First-principles data

Within PBEsol, Al4BSb5 (space group Imm2) (remark: without LO-TO splitting) is found to have a maximum zone-center phonon frequency (no LO-TO splitting) of 532 cm^-1.